DFT results

A silicon–oxygen divacancy (V(Si)–V(O)) in α-quartz silica (total magnetic moment 0 μB for q = +2 and 1 μB for q = +1, metastable configuration at q = +1) was studied in HSE06 hybrid DFT (remark: one charge is never the lowest (negative U); an unsure charge correction; such values missed their lab check), where its spectral width of the emission at T = 0 K (h⁺ capture, initial q = +1) equals 0.70 eV.
Within r2SCAN meta-GGA, interstitial H next to interstitial H in monoclinic HfO2 (P21/c) (net spin 0 μB at charge 0 and 1 μB at charge -1) (remark: one charge is never the lowest (negative U); one vibration describes it poorly; one charge would lose its carrier to a band; the host also self-traps holes; such values missed their lab check) is found to have a spectral width of the emission at T = 0 K (h⁺ capture, initial q = -1) of 0.62 eV.
Within HISS, a complex of a C monovacancy and Si-site Mg (V(C)–Mg(Si)) in 4H-silicon carbide (on a hexagonal Si lattice site and a quasi-cubic C lattice site, total spin moment 1 μB in the +1 charge state and 0 μB in the 0 charge state) (remark: such values missed their lab check) is found to have a full width at half maximum of the emission band at 0 K for electron capture at charge +1 of 0.46 eV.
Within r2SCAN meta-GGA, N-site As (As(N)) in β-silicon nitride (3-fold Si-coordinated N site, mean distance 1.73 Å, total magnetic moment 0 μB for q = +2 and 1 μB for q = +1) (remark: one charge is never the lowest (negative U); such values missed their lab check) is found to have a full width at half maximum of the emission band at 0 K for electron capture at charge +2 of 0.64 eV.
Ga-site Pt (Pt(Ga)) in hexagonal gallium nitride (total magnetic moment 2 μB for q = -1 and 1 μB for q = -2) was studied in HSE06 hybrid DFT (remark: such values missed their lab check), where its spectral width of the emission at T = 0 K (h⁺ capture, initial q = -2) equals 0.34 eV.
Within r2SCAN meta-GGA, an interstitial C atom (C(i)) in w-aluminum nitride (total magnetic moment 0 μB for q = +4 and 1 μB for q = +3) (remark: one charge is never the lowest (negative U); the same atoms are lower as another defect; an unsure charge correction; such values missed their lab check) is found to have a full width at half maximum of the emission band at 0 K for electron capture at charge +4 of 0.61 eV.
Within HISS, an interstitial H atom (H(i)) in silicon-I (total magnetic moment 0 μB for q = +1 and 1 μB for q = 0) (remark: one charge is never the lowest (negative U); such values missed their lab check) is found to have a full width at half maximum of the emission band at 0 K for electron capture at charge +1 of 0.10 eV and a spectral width of the emission at T = 0 K (h⁺ capture, initial q = 0) of 0.11 eV.
Zr-site Ge (Ge(Zr)) in monoclinic zirconia (P21/c) (total magnetic moment 1 μB for q = -1 and 0 μB for q = -2) was studied in DD-r2SCAN (remark: one charge is never the lowest (negative U); such values missed their lab check), where its full width at half maximum of the emission band at 0 K for electron capture at charge -1 equals 0.58 eV.
Within DD-r2SCAN, Si-site Pt (Pt(Si)) in zinc-blende SiGe (ordered compound, not a random alloy, M_tot(q = -1) = 1 μB, M_tot(q = -2) = 0 μB) (remark: the same atoms are lower as another defect; the spin is unsure; such values missed their lab check) is found to have a spectral width of the emission at T = 0 K (h⁺ capture, initial q = -2) of 0.10 eV.
Within HISS, Ga-site Ru (Ru(Ga)) in cubic gallium arsenide (total magnetic moment 1 μB for q = 0 and 2 μB for q = -1) (remark: the spin is unsure; such values missed their lab check) is found to have a full width at half maximum of the emission band at 0 K for electron capture at charge 0 of 0.13 eV and a spectral width of the emission at T = 0 K (h⁺ capture, initial q = -1) of 0.13 eV.
Within HSE06 hybrid DFT, Hf-site Cu (Cu(Hf)) in HZO (HfZrO4) (Pc) (total magnetic moment 3 μB for q = +2 and 4 μB for q = +1, metastable configuration at q = +1) (remark: the same atoms are lower as another defect; one charge is never the lowest (negative U); such values missed their lab check) is found to have a full width at half maximum of the emission band at 0 K for electron capture at charge +2 of 0.53 eV.
Substitutional Co (Co(Ge)) in diamond-cubic germanium (Fd-3m) (total magnetic moment 1 μB for q = 0 and 2 μB for q = -1) was studied in r2SCAN meta-GGA (remark: may be a broken-symmetry spin state; depends on the cell's size; such values missed their lab check), where its spectral width of the emission at T = 0 K (h⁺ capture, initial q = -1) equals 0.03 eV.
O-site Te (Te(O)) in β-gallium oxide (C2/m) (3-fold Ga-coordinated O site, mean distance 1.91 Å, total magnetic moment 1 μB for q = +5 and 0 μB for q = +4) was studied in r2SCAN meta-GGA (remark: it has rearranged away from the named sites; one charge is never the lowest (negative U); the same atoms are lower as another defect; an unsure charge correction; such values missed their lab check), where its full width at half maximum of the emission band at 0 K for electron capture at charge +5 equals 0.49 eV.
Substitutional Mo (Mo(C)) in cubic diamond (carbon) (total magnetic moment 2 μB for q = 0 and 1 μB for q = -1) was studied in DD-r2SCAN (remark: such values missed their lab check), where its full width at half maximum of the emission band at 0 K for electron capture at charge 0 equals 0.12 eV and its spectral width of the emission at T = 0 K (h⁺ capture, initial q = -1) equals 0.12 eV.
Within HISS, K at the Zn position in ZnO (net spin 1 μB at charge 0 and 0 μB at charge -1) (remark: such values missed their lab check) is found to have a full width at half maximum of the emission band at 0 K for electron capture at charge 0 of 0.47 eV.
Within HSE06 hybrid DFT, a complex of an O monovacancy and In-site Sn (V(O)–Sn(In)) in IGZO (InGaZnO4) (P2/m) (ordered-cation model, In site coordinated by 6 O at 2.19 Å on average and O site by 3 In and 1 Zn at 2.12 Å on average, total magnetization 1 μB (q = +2) and 0 μB (q = +1)) (remark: one charge is never the lowest (negative U); the pair isn't bound at some charges; such values missed their lab check) is found to have a spectral width of the emission at T = 0 K (h⁺ capture, initial q = +1) of 0.43 eV.
In-site Ni (Ni(In)) in bixbyite indium oxide (6-fold O-coordinated In site, mean distance 2.18 Å, total magnetic moment 1 μB for q = 0 and 2 μB for q = -1) was studied in DD-r2SCAN (remark: the host also self-traps holes; such values missed their lab check), where its spectral width of the emission at T = 0 K (h⁺ capture, initial q = -1) equals 0.39 eV.